DFT results

Calculations on a shorted capacitor of polar (Pca21) Hf0.5Zr0.5O2 (001) between Ti-ended TiN(111) electrodes (8 cation planes thick, ordered alloy, rock-salt TiN strained to fit the film, single domain, polarization counted from cubic fluorite, with Sn in place of all the outermost cations at its top interface, polarized toward the top interface) with r2SCAN+rVV10 (remark: not checked against measurements; an interface reacted) yield an out-of-plane polarization P_z of the film's central structure, evaluated at zero field with cubic fluorite as the reference of 61.0 μC cm⁻², a displacement field D in the middle of the film of 62.9 μC cm⁻² and an out-of-plane strain at the film centre with respect to bulk constrained to the same in-plane lattice of -0.4 %.
Calculations on Ca on Zr's site next to Cl on O's site in monoclinic ZrO2 (space group P21/c) (charge -1, on the O site with 3 Zr at 2.05 to 2.16 Å) with r²SCAN (remark: such values missed their lab check) yield an O 1s binding-energy shift from the defect-free crystal in the initial-state approximation (average of 2 atoms 2.2 Å from the defect center) of -0.54 eV, an initial-state O 1s BE shift vs. pristine bulk (one atom, 2.3 Å from defect center) of -0.46 eV, an initial-state O 1s BE shift vs. pristine bulk (one atom, 2.6 Å from defect center) of -0.68 eV, an initial-state O 1s BE shift vs. pristine bulk (one atom, 3.0 Å from defect center) of -0.25 eV, an O 1s binding-energy shift from the defect-free crystal in the initial-state approximation (average of 2 atoms 3.4 Å from the defect center) of -0.56 eV and an O 1s binding-energy shift from the defect-free crystal in the initial-state approximation (average of 2 atoms 3.5 Å from the defect center) of -0.21 eV.
With r²SCAN, we obtain for an ordered alloy with Sc substituting for 1 of 16 Ru atoms in Ru (elemental ruthenium) (space group #194) (neutral Ru15Sc cell of symmetry P-6m2, in tension along [0001], other stresses relaxed) (remark: run without spin, though a magnetic state lies lower at the highest stress) a strain energy at 15% tensile strain of 281.7 meV/atom and a strain energy at 17.5% tensile strain of 343.9 meV/atom.
Calculations on a C atom (in a molecule with no bond to the surface; bonded to 3 H and C; one of 3 alike) of intact adsorbed dicobalt hexacarbonyl tert-butylacetylene on α-cristobalite SiO2(101) with 4.9 single silanols per nm² (coverage 0.61 per nm²) with PBEsol ΔSCF on r2SCAN+rVV10 geometries (remark: its lab check passed, but had no case like this) yield a C 1s core-level binding energy (CLBE, from the surface's pre-adsorption vacuum level, aligned to one measured peak) of 289.83 eV.